Simulation summary

With r²SCAN + Boltzmann transport with a constant mean free path, we obtain for tetragonal Ge2 Ru2 Y1 (space group No. 139) (r2SCAN structure) (remark: not checked against measurements) an orbital MR (B ⊥ I, Bλ = 100 T nm, three-axis average) of 0.38 %, an orbital MR (B ⊥ I, Bλ = 1000 T nm, three-axis average) of 15 %, an orbital magnetoresistance with field parallel to current (average of three axes, B times mean free path = 100 T nm) of 0.12 % and an orbital magnetoresistance with field parallel to current (average of three axes, B times mean free path = 1000 T nm) of 4.8 %. Calculations on Li2PdGa (space group F-43m) (r2SCAN structure) with r²SCAN + spin-orbit coupling + Boltzmann transport with a constant mean free path (remark: not checked against measurements) yield an orbital MR (B ⊥ I, Bλ = 100 T nm, three-axis average) of 0.35 %, an orbital MR (B ⊥ I, Bλ = 1000 T nm, three-axis average) of 16 %, an orbital magnetoresistance with field parallel to current (average of three axes, B times mean free path = 100 T nm) of 0.15 % and an orbital magnetoresistance with field parallel to current (average of three axes, B times mean free path = 1000 T nm) of 6.0 %. Calculations on hexagonal Hf5 Sn4 (space group No. 193) (r2SCAN structure) with LAK + Boltzmann transport with a constant mean free path (remark: not checked against measurements) yield an orbital MR (B ⊥ I, Bλ = 100 T nm, three-axis average) of 4.7 %, an orbital MR (B ⊥ I, Bλ = 1000 T nm, three-axis average) of 91 %, an orbital magnetoresistance with field parallel to current (average of three axes, B times mean free path = 100 T nm) of 2.1 % and an orbital magnetoresistance with field parallel to current (average of three axes, B times mean free path = 1000 T nm) of 27 %. Calculations on Pt2Ga (space group Pmma) (r2SCAN structure, axes b < c < a) with PBEsol + Boltzmann transport with a constant mean free path (remark: not checked against measurements) yield an orbital MR (B ⊥ I, Bλ = 100 T nm, three-axis average) of 2.6 %, an orbital MR (B ⊥ I, Bλ = 1000 T nm, three-axis average) of 74 %, an orbital magnetoresistance with field parallel to current (average of three axes, B times mean free path = 100 T nm) of 0.74 % and an orbital magnetoresistance with field parallel to current (average of three axes, B times mean free path = 1000 T nm) of 8.0 %. With HSE06 + Boltzmann transport with a constant mean free path, we obtain for tetragonal B2 Nb2 Os1 (space group No. 128) (r2SCAN structure) (remark: not checked against measurements) an orbital MR (B ⊥ I, Bλ = 100 T nm, three-axis average) of 4.1 %, an orbital MR (B ⊥ I, Bλ = 1000 T nm, three-axis average) of 91 %, an orbital magnetoresistance with field parallel to current (average of three axes, B times mean free path = 100 T nm) of 2.0 % and an orbital magnetoresistance with field parallel to current (average of three axes, B times mean free path = 1000 T nm) of 30 %. Calculations on trigonal Ga1 I1 Y1 (space group No. 164) (r2SCAN structure) with r²SCAN + Boltzmann transport with a constant mean free path (remark: not checked against measurements; without dispersion, so weakly bound layers or chains may lie too far apart) yield an orbital MR (B ⊥ I, Bλ = 100 T nm, three-axis average) of 1.3 %, an orbital MR (B ⊥ I, Bλ = 1000 T nm, three-axis average) of 61 %, an orbital magnetoresistance with field parallel to current (average of three axes, B times mean free path = 100 T nm) of 0.12 % and an orbital magnetoresistance with field parallel to current (average of three axes, B times mean free path = 1000 T nm) of 2.3 %. With r²SCAN + Boltzmann transport with a constant mean free path, we obtain for γ''-NbNi3 (r2SCAN structure) (remark: not checked against measurements) an orbital MR (B ⊥ I, Bλ = 100 T nm, three-axis average) of 0.19 %, an orbital MR (B ⊥ I, Bλ = 1000 T nm, three-axis average) of 13 %, an orbital magnetoresistance with field parallel to current (average of three axes, B times mean free path = 100 T nm) of 0.16 % and an orbital magnetoresistance with field parallel to current (average of three axes, B times mean free path = 1000 T nm) of 11 %. Calculations on hexagonal As1 Pd1 Sr1 (space group No. 194) (r2SCAN structure) with LAK + Boltzmann transport with a constant mean free path (remark: not checked against measurements) yield an orbital MR (B ⊥ I, Bλ = 100 T nm, three-axis average) of 0.57 %, an orbital MR (B ⊥ I, Bλ = 1000 T nm, three-axis average) of 30 %, an orbital magnetoresistance with field parallel to current (average of three axes, B times mean free path = 100 T nm) of 0.11 % and an orbital magnetoresistance with field parallel to current (average of three axes, B times mean free path = 1000 T nm) of 2.3 %. With PBEsol + Boltzmann transport with a constant mean free path, we obtain for YCoGa5 (space group P4/mmm) (r2SCAN structure) (remark: not checked against measurements) an orbital MR (B ⊥ I, Bλ = 100 T nm, three-axis average) of 1.3 %, an orbital MR (B ⊥ I, Bλ = 1000 T nm, three-axis average) of 37 %, an orbital magnetoresistance with field parallel to current (average of three axes, B times mean free path = 100 T nm) of 0.42 % and an orbital magnetoresistance with field parallel to current (average of three axes, B times mean free path = 1000 T nm) of 9.0 %. Calculations on cubic Sb (space group No. 221) (r2SCAN structure) with PBEsol + Boltzmann transport with a constant mean free path (remark: not checked against measurements; without dispersion, so weakly bound layers or chains may lie too far apart; the lattice has imaginary phonons at 295 K in one or more functionals) yield an orbital MR (B ⊥ I, Bλ = 100 T nm, three-axis average) of 1.0 %, an orbital MR (B ⊥ I, Bλ = 1000 T nm, three-axis average) of 25 %, an orbital magnetoresistance with field parallel to current (average of three axes, B times mean free path = 100 T nm) of 0.20 % and an orbital magnetoresistance with field parallel to current (average of three axes, B times mean free path = 1000 T nm) of 5.2 %. Calculations on hexagonal Hg3 Mg5 (space group No. 193) (r2SCAN structure) with LAK + Boltzmann transport with a constant mean free path (remark: not checked against measurements) yield an orbital MR (B ⊥ I, Bλ = 100 T nm, three-axis average) of 6.2 %, an orbital MR (B ⊥ I, Bλ = 1000 T nm, three-axis average) of 99 %, an orbital magnetoresistance with field parallel to current (average of three axes, B times mean free path = 100 T nm) of 3.3 % and an orbital magnetoresistance with field parallel to current (average of three axes, B times mean free path = 1000 T nm) of 33 %. With r²SCAN + spin-orbit coupling + Boltzmann transport with a constant mean free path, we obtain for YRh3C (space group Pm-3m) (r2SCAN structure) (remark: not checked against measurements) an orbital MR (B ⊥ I, Bλ = 100 T nm, three-axis average) of 0.88 %, an orbital MR (B ⊥ I, Bλ = 1000 T nm, three-axis average) of 54 %, an orbital magnetoresistance with field parallel to current (average of three axes, B times mean free path = 100 T nm) of 0.085 % and an orbital magnetoresistance with field parallel to current (average of three axes, B times mean free path = 1000 T nm) of 1.2 %. Calculations on Mo2IrB2 (space group Pnnm) (r2SCAN structure, axes c < a < b) with r²SCAN + spin-orbit coupling + Boltzmann transport with a constant mean free path (remark: not checked against measurements) yield an orbital MR (B ⊥ I, Bλ = 100 T nm, three-axis average) of 3.8 %, an orbital MR (B ⊥ I, Bλ = 1000 T nm, three-axis average) of 74 %, an orbital magnetoresistance with field parallel to current (average of three axes, B times mean free path = 100 T nm) of 0.93 % and an orbital magnetoresistance with field parallel to current (average of three axes, B times mean free path = 1000 T nm) of 16 %. Calculations on hexagonal B2 Ir3 Y1 (space group No. 191) (r2SCAN structure) with LAK + Boltzmann transport with a constant mean free path (remark: not checked against measurements) yield an orbital MR (B ⊥ I, Bλ = 100 T nm, three-axis average) of 1.6 %, an orbital MR (B ⊥ I, Bλ = 1000 T nm, three-axis average) of 46 %, an orbital magnetoresistance with field parallel to current (average of three axes, B times mean free path = 100 T nm) of 0.68 % and an orbital magnetoresistance with field parallel to current (average of three axes, B times mean free path = 1000 T nm) of 12 %. Calculations on full-Heusler ScPd2Sn (r2SCAN structure) with r²SCAN + Boltzmann transport with a constant mean free path (remark: not checked against measurements) yield an orbital MR (B ⊥ I, Bλ = 100 T nm, three-axis average) of 1.1 %, an orbital MR (B ⊥ I, Bλ = 1000 T nm, three-axis average) of 33 %, an orbital magnetoresistance with field parallel to current (average of three axes, B times mean free path = 100 T nm) of 0.78 % and an orbital magnetoresistance with field parallel to current (average of three axes, B times mean free path = 1000 T nm) of 21 %. With HSE06 + Boltzmann transport with a constant mean free path, we obtain for orthorhombic Ca1 Ga2 Ni1 (space group No. 63) (r2SCAN structure, axes a < c < b) (remark: not checked against measurements) an orbital MR (B ⊥ I, Bλ = 100 T nm, three-axis average) of 2.0 %, an orbital MR (B ⊥ I, Bλ = 1000 T nm, three-axis average) of 44 %, an orbital magnetoresistance with field parallel to current (average of three axes, B times mean free path = 100 T nm) of 0.55 % and an orbital magnetoresistance with field parallel to current (average of three axes, B times mean free path = 1000 T nm) of 13 %.